K<sub>2</sub>Ta<sub>2</sub>WO<sub>9</sub> (Cm), no spin
functional: r2SCAN meta-GGA
formation energy from the elements: -2.74 eV per atom